{"formula": "hydroxylated monoclinic HfO2(-111) surface (2.3 terminal OH/nm², 2.3 bridging OH/nm²)", "case": "surface Hf atom (bonded to 6 O, and to N of the adsorbate; 1.8 Å below the adsorbate-free surface's top heavy atom) beside intact adsorbed HNEtMe, coverage 0.76 per nm²", "xc": "r²SCAN ΔSCF on r²SCAN+rVV10 geometries", "remark": "its lab check passed, but had no case like this; less sure for a transition metal in a compound", "Hf 4f7/2 core-level shift with respect to the substrate line [eV]": 0.14, "initial-state contribution to the substrate-referenced hafnium 4f7/2 binding-energy shift [eV]": 0.11, "ΔBE_final(Hf 4f7/2) vs. substrate peak [eV]": 0.03}